Calculated properties

BaTcO3 in Pm-3m, #221
functional: HSE06
maximum magnetic moment on an individual atom: 1.62 μ_B
magnetization: 0.00 T
magnetic energy difference ΔE = E_other − E_FM (lowest-energy other order): -376 meV per magnetic atom